DFT results

RuSi (space group #221), off-stoichiometric, +0.2 at.% Si; r2SCAN + transition-state theory with r2SCAN vibrations (remark: this method missed its lab check on diffusion in compounds; a lower path may exist); Arrhenius activation energy at 300 °C of the net-transport (not tracer) diffusivity of whole formula units 3.82 eV; log10 of the net-transport (not tracer) diffusivity of whole formula units in cm²/s at 100 °C -50.3; log10 of the net-transport (not tracer) diffusivity of whole formula units in cm²/s at 300 °C -32.3; log10 of the net-transport (not tracer) diffusivity of whole formula units in cm²/s at 400 °C -27.3; prefactor of the net-transport (not tracer) diffusivity of whole formula units 20 cm²/s; activation volume of the net-transport (not tracer) diffusivity of whole formula units 1.31 atomic volumes
PtAl2 (space group #225), off-stoichiometric, +0.2 at.% Al; r2SCAN + transition-state theory with r2SCAN vibrations (remark: this method missed its lab check on diffusion in compounds; a lower path may exist); Arrhenius activation energy at 300 °C of the net-transport (not tracer) diffusivity of whole formula units 3.90 eV; log10 of the net-transport (not tracer) diffusivity of whole formula units in cm²/s at 100 °C -49.1; log10 of the net-transport (not tracer) diffusivity of whole formula units in cm²/s at 300 °C -33.8; log10 of the net-transport (not tracer) diffusivity of whole formula units in cm²/s at 400 °C -28.5; prefactor of the net-transport (not tracer) diffusivity of whole formula units 3 cm²/s; activation volume of the net-transport (not tracer) diffusivity of whole formula units -0.51 atomic volumes
TiSi2 (space group #70), 0.2 at.% excess Si, axis setting a < b < c; r2SCAN + transition-state theory with r2SCAN vibrations (remark: this method missed its lab check on diffusion in compounds; leaves out a mechanism that could be faster; a lower path may exist); Arrhenius activation energy at 300 °C of the net-transport (not tracer) diffusivity of whole formula units (along a) 4.30 eV; log10 of the net-transport (not tracer) diffusivity of whole formula units in cm²/s at 100 °C (along a) -60.1; log10 of the net-transport (not tracer) diffusivity of whole formula units in cm²/s at 300 °C (along a) -39.8; log10 of the net-transport (not tracer) diffusivity of whole formula units in cm²/s at 400 °C (along a) -34.2; prefactor of the net-transport (not tracer) diffusivity of whole formula units (along a) 0.009 cm²/s; activation volume of the net-transport (not tracer) diffusivity of whole formula units (along a) 1.31 atomic volumes
HfAl (space group #63), off-stoichiometric, +0.2 at.% Hf; r2SCAN + transition-state theory with r2SCAN vibrations (remark: this method missed its lab check on diffusion in compounds; a lower path may exist); Arrhenius activation energy at 300 °C of the net-transport (not tracer) diffusivity of whole formula units (along b) 5.43 eV; log10 of the net-transport (not tracer) diffusivity of whole formula units in cm²/s at 100 °C (along b) -72.5; log10 of the net-transport (not tracer) diffusivity of whole formula units in cm²/s at 300 °C (along b) -47.2; log10 of the net-transport (not tracer) diffusivity of whole formula units in cm²/s at 400 °C (along b) -40.1; prefactor of the net-transport (not tracer) diffusivity of whole formula units (along b) 4 cm²/s; activation volume of the net-transport (not tracer) diffusivity of whole formula units (along b) 0.37 atomic volumes
TiSi (space group #62), off-stoichiometric, +0.2 at.% Ti; PBEsol + transition-state theory with r2SCAN vibrations (remark: the same calculation in r2SCAN missed its lab check on diffusion in compounds; leaves out a mechanism that could be faster; a lower path may exist); Arrhenius activation energy at 300 °C of the net-transport (not tracer) diffusivity of whole formula units (along a) 3.56 eV; log10 of the net-transport (not tracer) diffusivity of whole formula units in cm²/s at 100 °C (along a) -50.2; log10 of the net-transport (not tracer) diffusivity of whole formula units in cm²/s at 300 °C (along a) -33.4; log10 of the net-transport (not tracer) diffusivity of whole formula units in cm²/s at 400 °C (along a) -28.8
Zr4Al3 (space group #191), off-stoichiometric, +0.2 at.% Al; RPBE + transition-state theory with r2SCAN vibrations (remark: the same calculation in r2SCAN missed its lab check on diffusion in compounds; leaves out a mechanism that could be faster; a lower path may exist); Arrhenius activation energy at 300 °C of the net-transport (not tracer) diffusivity of whole formula units (in the basal plane) 4.16 eV; log10 of the net-transport (not tracer) diffusivity of whole formula units in cm²/s at 100 °C (in the basal plane) -57.9; log10 of the net-transport (not tracer) diffusivity of whole formula units in cm²/s at 300 °C (in the basal plane) -38.3; log10 of the net-transport (not tracer) diffusivity of whole formula units in cm²/s at 400 °C (in the basal plane) -32.9
Hf2Si (space group I4/mcm), stoichiometric crystal; RPBE + transition-state theory with r2SCAN vibrations (remark: the same calculation in r2SCAN missed its lab check on diffusion in compounds; a lower path may exist); Arrhenius activation energy at 300 °C of the net-transport (not tracer) diffusivity of whole formula units (in the basal plane) 5.86 eV; log10 of the net-transport (not tracer) diffusivity of whole formula units in cm²/s at 100 °C (in the basal plane) -78.0; log10 of the net-transport (not tracer) diffusivity of whole formula units in cm²/s at 300 °C (in the basal plane) -50.4; log10 of the net-transport (not tracer) diffusivity of whole formula units in cm²/s at 400 °C (in the basal plane) -42.7
IrSi (space group #62), off-stoichiometric, +0.2 at.% Ir; PBEsol + transition-state theory with r2SCAN vibrations (remark: the same calculation in r2SCAN missed its lab check on diffusion in compounds; the perfect crystal would probably distort at 0 K; the crystal distorts easily, so it may depend on the cell; may not be converged with the cell's size; a lower path may exist); Arrhenius activation energy at 300 °C of the net-transport (not tracer) diffusivity of whole formula units (along b) 2.33 eV; log10 of the net-transport (not tracer) diffusivity of whole formula units in cm²/s at 100 °C (along b) -36.0; log10 of the net-transport (not tracer) diffusivity of whole formula units in cm²/s at 300 °C (along b) -25.0; log10 of the net-transport (not tracer) diffusivity of whole formula units in cm²/s at 400 °C (along b) -22.0
NbSi2 (space group P6222), 0.2 at.% excess Si; PBEsol + transition-state theory with r2SCAN vibrations (remark: the same calculation in r2SCAN missed its lab check on diffusion in compounds; a lower path may exist); Arrhenius activation energy at 300 °C of the net-transport (not tracer) diffusivity of whole formula units (along c) 4.23 eV; log10 of the net-transport (not tracer) diffusivity of whole formula units in cm²/s at 100 °C (along c) -60.7; log10 of the net-transport (not tracer) diffusivity of whole formula units in cm²/s at 300 °C (along c) -40.8; log10 of the net-transport (not tracer) diffusivity of whole formula units in cm²/s at 400 °C (along c) -35.3
ScSi (space group #63), off-stoichiometric, +0.2 at.% Si; RPBE + transition-state theory with r2SCAN vibrations (remark: the same calculation in r2SCAN missed its lab check on diffusion in compounds; a lower path may exist); Arrhenius activation energy at 300 °C of the net-transport (not tracer) diffusivity of whole formula units (along a) 2.71 eV; log10 of the net-transport (not tracer) diffusivity of whole formula units in cm²/s at 100 °C (along a) -39.8; log10 of the net-transport (not tracer) diffusivity of whole formula units in cm²/s at 300 °C (along a) -27.1; log10 of the net-transport (not tracer) diffusivity of whole formula units in cm²/s at 400 °C (along a) -23.5
Al5W (space group #182), off-stoichiometric, +0.2 at.% Al; RPBE + transition-state theory with r2SCAN vibrations (remark: the same calculation in r2SCAN missed its lab check on diffusion in compounds; a lower path may exist); Arrhenius activation energy at 300 °C of the net-transport (not tracer) diffusivity of whole formula units (along c) 4.72 eV; log10 of the net-transport (not tracer) diffusivity of whole formula units in cm²/s at 100 °C (along c) -65.0; log10 of the net-transport (not tracer) diffusivity of whole formula units in cm²/s at 300 °C (along c) -42.8; log10 of the net-transport (not tracer) diffusivity of whole formula units in cm²/s at 400 °C (along c) -36.6
LuSi (space group Cmcm), 0.2 at.% excess Si; PBEsol + transition-state theory with r2SCAN vibrations (remark: the same calculation in r2SCAN missed its lab check on diffusion in compounds; a lower path may exist); Arrhenius activation energy at 300 °C of the net-transport (not tracer) diffusivity of whole formula units (along c) 2.90 eV; log10 of the net-transport (not tracer) diffusivity of whole formula units in cm²/s at 100 °C (along c) -42.0; log10 of the net-transport (not tracer) diffusivity of whole formula units in cm²/s at 300 °C (along c) -28.2; log10 of the net-transport (not tracer) diffusivity of whole formula units in cm²/s at 400 °C (along c) -24.5
OsAl (space group #221), off-stoichiometric, +0.2 at.% Os; r2SCAN + transition-state theory with r2SCAN vibrations (remark: this method missed its lab check on diffusion in compounds; a lower path may exist; uses lower magnetic states in which it wasn't relaxed); Arrhenius activation energy at 300 °C of the net-transport (not tracer) diffusivity of whole formula units 4.47 eV; log10 of the net-transport (not tracer) diffusivity of whole formula units in cm²/s at 100 °C -65.2; log10 of the net-transport (not tracer) diffusivity of whole formula units in cm²/s at 300 °C -42.6; log10 of the net-transport (not tracer) diffusivity of whole formula units in cm²/s at 400 °C -37.0; prefactor of the net-transport (not tracer) diffusivity of whole formula units 0.0005 cm²/s; activation volume of the net-transport (not tracer) diffusivity of whole formula units 0.96 atomic volumes
Rh2Si (space group #62), at stoichiometry; PBEsol + transition-state theory with r2SCAN vibrations (remark: the same calculation in r2SCAN missed its lab check on diffusion in compounds; a lower path may exist); Arrhenius activation energy at 300 °C of the net-transport (not tracer) diffusivity of whole formula units (along a) 4.48 eV; log10 of the net-transport (not tracer) diffusivity of whole formula units in cm²/s at 100 °C (along a) -59.5; log10 of the net-transport (not tracer) diffusivity of whole formula units in cm²/s at 300 °C (along a) -38.5; log10 of the net-transport (not tracer) diffusivity of whole formula units in cm²/s at 400 °C (along a) -32.7
HfSi (space group Pnma), 0.2 at.% excess Hf; PBEsol + transition-state theory with r2SCAN vibrations (remark: the same calculation in r2SCAN missed its lab check on diffusion in compounds; a lower path may exist); Arrhenius activation energy at 300 °C of the net-transport (not tracer) diffusivity of whole formula units (along c) 3.84 eV; log10 of the net-transport (not tracer) diffusivity of whole formula units in cm²/s at 100 °C (along c) -54.2; log10 of the net-transport (not tracer) diffusivity of whole formula units in cm²/s at 300 °C (along c) -36.1; log10 of the net-transport (not tracer) diffusivity of whole formula units in cm²/s at 400 °C (along c) -31.1
Ni2Si (space group Pnma), stoichiometric crystal; RPBE + transition-state theory with r2SCAN vibrations (remark: the same calculation in r2SCAN missed its lab check on diffusion in compounds; a lower path may exist); Arrhenius activation energy at 300 °C of the net-transport (not tracer) diffusivity of whole formula units (along a) 2.49 eV; log10 of the net-transport (not tracer) diffusivity of whole formula units in cm²/s at 100 °C (along a) -35.2; log10 of the net-transport (not tracer) diffusivity of whole formula units in cm²/s at 300 °C (along a) -23.5; log10 of the net-transport (not tracer) diffusivity of whole formula units in cm²/s at 400 °C (along a) -20.2
Ru2Al3 (space group #139), off-stoichiometric, +0.2 at.% Al; PBEsol + transition-state theory with r2SCAN vibrations (remark: the same calculation in r2SCAN missed its lab check on diffusion in compounds; a lower path may exist; uses lower magnetic states in which it wasn't relaxed); Arrhenius activation energy at 300 °C of the net-transport (not tracer) diffusivity of whole formula units (along c) 4.97 eV; log10 of the net-transport (not tracer) diffusivity of whole formula units in cm²/s at 100 °C (along c) -66.6; log10 of the net-transport (not tracer) diffusivity of whole formula units in cm²/s at 300 °C (along c) -43.2; log10 of the net-transport (not tracer) diffusivity of whole formula units in cm²/s at 400 °C (along c) -36.7
Cu3Al (space group #59), 0.2 atomic percent excess copper, in the setting with a shorter than b; RPBE + transition-state theory with r2SCAN vibrations (remark: the same calculation in r2SCAN missed its lab check on diffusion in compounds; leaves out a mechanism that could be faster; a lower path may exist); Arrhenius activation energy at 300 °C of the net-transport (not tracer) diffusivity of whole formula units (along b) 2.11 eV; log10 of the net-transport (not tracer) diffusivity of whole formula units in cm²/s at 100 °C (along b) -26.9; log10 of the net-transport (not tracer) diffusivity of whole formula units in cm²/s at 300 °C (along b) -17.5; log10 of the net-transport (not tracer) diffusivity of whole formula units in cm²/s at 400 °C (along b) -14.8
ZrSi (space group #63), at stoichiometry; PBEsol + transition-state theory with r2SCAN vibrations (remark: the same calculation in r2SCAN missed its lab check on diffusion in compounds; a lower path may exist); Arrhenius activation energy at 300 °C of the net-transport (not tracer) diffusivity of whole formula units (along b) 7.20 eV; log10 of the net-transport (not tracer) diffusivity of whole formula units in cm²/s at 100 °C (along b) -95.4; log10 of the net-transport (not tracer) diffusivity of whole formula units in cm²/s at 300 °C (along b) -61.5; log10 of the net-transport (not tracer) diffusivity of whole formula units in cm²/s at 400 °C (along b) -52.1
Zr3Al (space group #221), off-stoichiometric, +0.2 at.% Zr; PBEsol + transition-state theory with r2SCAN vibrations (remark: the same calculation in r2SCAN missed its lab check on diffusion in compounds; leaves out a mechanism that could be faster; a lower path may exist); Arrhenius activation energy at 300 °C of the net-transport (not tracer) diffusivity of whole formula units 3.83 eV; log10 of the net-transport (not tracer) diffusivity of whole formula units in cm²/s at 100 °C -53.0; log10 of the net-transport (not tracer) diffusivity of whole formula units in cm²/s at 300 °C -34.9; log10 of the net-transport (not tracer) diffusivity of whole formula units in cm²/s at 400 °C -29.9
Ru2Si (space group Pnma), stoichiometric crystal; RPBE + transition-state theory with r2SCAN vibrations (remark: the same calculation in r2SCAN missed its lab check on diffusion in compounds; a lower path may exist); Arrhenius activation energy at 300 °C of the net-transport (not tracer) diffusivity of whole formula units (along c) 3.54 eV; log10 of the net-transport (not tracer) diffusivity of whole formula units in cm²/s at 100 °C (along c) -47.4; log10 of the net-transport (not tracer) diffusivity of whole formula units in cm²/s at 300 °C (along c) -30.7; log10 of the net-transport (not tracer) diffusivity of whole formula units in cm²/s at 400 °C (along c) -26.1
CuAl2 (space group #140), off-stoichiometric, +0.2 at.% Al; PBEsol + transition-state theory with r2SCAN vibrations (remark: the same calculation in r2SCAN missed its lab check on diffusion in compounds; a lower path may exist); Arrhenius activation energy at 300 °C of the net-transport (not tracer) diffusivity of whole formula units (in the basal plane) 2.11 eV; log10 of the net-transport (not tracer) diffusivity of whole formula units in cm²/s at 100 °C (in the basal plane) -28.6; log10 of the net-transport (not tracer) diffusivity of whole formula units in cm²/s at 300 °C (in the basal plane) -18.8; log10 of the net-transport (not tracer) diffusivity of whole formula units in cm²/s at 400 °C (in the basal plane) -16.1
Al3V (space group #139), stoichiometric composition, Strukturbericht D0_22; r2SCAN + transition-state theory with r2SCAN vibrations (remark: this method missed its lab check on diffusion in compounds; uses lower magnetic states in which it wasn't relaxed; a lower path may exist); Arrhenius activation energy at 300 °C of the net-transport (not tracer) diffusivity of whole formula units (in the basal plane) 4.21 eV; log10 of the net-transport (not tracer) diffusivity of whole formula units in cm²/s at 100 °C (in the basal plane) -56.4; log10 of the net-transport (not tracer) diffusivity of whole formula units in cm²/s at 300 °C (in the basal plane) -36.6; log10 of the net-transport (not tracer) diffusivity of whole formula units in cm²/s at 400 °C (in the basal plane) -31.1; prefactor of the net-transport (not tracer) diffusivity of whole formula units (in the basal plane) 3 cm²/s; activation volume of the net-transport (not tracer) diffusivity of whole formula units (in the basal plane) 1.61 atomic volumes
Pd2Si (space group P-62m), 0.2 at.% excess Pd; r2SCAN + transition-state theory with r2SCAN vibrations (remark: this method missed its lab check on diffusion in compounds; a lower path may exist; may not be converged with the cell's size; the crystal distorts easily, so it may depend on the cell); Arrhenius activation energy at 300 °C of the net-transport (not tracer) diffusivity of whole formula units (in the basal plane) 2.20 eV; activation volume of the net-transport (not tracer) diffusivity of whole formula units (in the basal plane) 0.80 atomic volumes
YSi (space group Cmcm), 0.2 at.% excess Y; PBEsol + transition-state theory with r2SCAN vibrations (remark: the same calculation in r2SCAN missed its lab check on diffusion in compounds; a lower path may exist); Arrhenius activation energy at 300 °C of the net-transport (not tracer) diffusivity of whole formula units (along a) 4.73 eV; log10 of the net-transport (not tracer) diffusivity of whole formula units in cm²/s at 100 °C (along a) -64.9; log10 of the net-transport (not tracer) diffusivity of whole formula units in cm²/s at 300 °C (along a) -42.7; log10 of the net-transport (not tracer) diffusivity of whole formula units in cm²/s at 400 °C (along a) -36.5
Al3Ta (space group #139), stoichiometric composition, Strukturbericht D0_22; r2SCAN + transition-state theory with r2SCAN vibrations (remark: this method missed its lab check on diffusion in compounds; a lower path may exist); Arrhenius activation energy at 300 °C of the net-transport (not tracer) diffusivity of whole formula units (in the basal plane) 4.32 eV; log10 of the net-transport (not tracer) diffusivity of whole formula units in cm²/s at 100 °C (in the basal plane) -58.4; log10 of the net-transport (not tracer) diffusivity of whole formula units in cm²/s at 300 °C (in the basal plane) -38.0; log10 of the net-transport (not tracer) diffusivity of whole formula units in cm²/s at 400 °C (in the basal plane) -32.3; prefactor of the net-transport (not tracer) diffusivity of whole formula units (in the basal plane) 1 cm²/s; activation volume of the net-transport (not tracer) diffusivity of whole formula units (in the basal plane) 1.62 atomic volumes
CoSi2 (space group #225), at stoichiometry; RPBE + transition-state theory with r2SCAN vibrations (remark: the same calculation in r2SCAN missed its lab check on diffusion in compounds; a lower path may exist); Arrhenius activation energy at 300 °C of the net-transport (not tracer) diffusivity of whole formula units 3.42 eV
W5Si3 (space group #140), off-stoichiometric, +0.2 at.% W; RPBE + transition-state theory with r2SCAN vibrations (remark: the same calculation in r2SCAN missed its lab check on diffusion in compounds; leaves out a mechanism that could be faster; a lower path may exist); Arrhenius activation energy at 300 °C of the net-transport (not tracer) diffusivity of whole formula units (in the basal plane) 5.23 eV; log10 of the net-transport (not tracer) diffusivity of whole formula units in cm²/s at 100 °C (in the basal plane) -72.8; log10 of the net-transport (not tracer) diffusivity of whole formula units in cm²/s at 300 °C (in the basal plane) -48.2; log10 of the net-transport (not tracer) diffusivity of whole formula units in cm²/s at 400 °C (in the basal plane) -41.3
Al2Y (space group #227), off-stoichiometric, +0.2 at.% Y; r2SCAN + transition-state theory with r2SCAN vibrations (remark: this method missed its lab check on diffusion in compounds; a lower path may exist); Arrhenius activation energy at 300 °C of the net-transport (not tracer) diffusivity of whole formula units 2.04 eV; log10 of the net-transport (not tracer) diffusivity of whole formula units in cm²/s at 100 °C -31.9; log10 of the net-transport (not tracer) diffusivity of whole formula units in cm²/s at 300 °C -22.3; log10 of the net-transport (not tracer) diffusivity of whole formula units in cm²/s at 400 °C -19.6; prefactor of the net-transport (not tracer) diffusivity of whole formula units 5e-05 cm²/s; activation volume of the net-transport (not tracer) diffusivity of whole formula units 0.72 atomic volumes
Al3Ni (space group #62), at stoichiometry; PBEsol + transition-state theory with r2SCAN vibrations (remark: the same calculation in r2SCAN missed its lab check on diffusion in compounds; leaves out a mechanism that could be faster; a lower path may exist); Arrhenius activation energy at 300 °C of the net-transport (not tracer) diffusivity of whole formula units (along a) 2.50 eV; log10 of the net-transport (not tracer) diffusivity of whole formula units in cm²/s at 100 °C (along a) -33.7; log10 of the net-transport (not tracer) diffusivity of whole formula units in cm²/s at 300 °C (along a) -21.9; log10 of the net-transport (not tracer) diffusivity of whole formula units in cm²/s at 400 °C (along a) -18.6
CuAl (space group C2/m), 0.2 at.% excess Cu, cell with β = 125°; RPBE + transition-state theory with r2SCAN vibrations (remark: the same calculation in r2SCAN missed its lab check on diffusion in compounds; leaves out a mechanism that could be faster; a lower path may exist); Arrhenius activation energy at 300 °C of the net-transport (not tracer) diffusivity of whole formula units (along b) 1.53 eV; log10 of the net-transport (not tracer) diffusivity of whole formula units in cm²/s at 100 °C (along b) -21.6; log10 of the net-transport (not tracer) diffusivity of whole formula units in cm²/s at 300 °C (along b) -14.5; log10 of the net-transport (not tracer) diffusivity of whole formula units in cm²/s at 400 °C (along b) -12.5
Al3Zr (space group Pm-3m), stoichiometric crystal; r2SCAN + transition-state theory with r2SCAN vibrations (remark: this method missed its lab check on diffusion in compounds; a lower path may exist); Arrhenius activation energy at 300 °C of the net-transport (not tracer) diffusivity of whole formula units 2.76 eV; log10 of the net-transport (not tracer) diffusivity of whole formula units in cm²/s at 100 °C -37.7; log10 of the net-transport (not tracer) diffusivity of whole formula units in cm²/s at 300 °C -24.7; log10 of the net-transport (not tracer) diffusivity of whole formula units in cm²/s at 400 °C -21.1; prefactor of the net-transport (not tracer) diffusivity of whole formula units 0.4 cm²/s; activation volume of the net-transport (not tracer) diffusivity of whole formula units 1.31 atomic volumes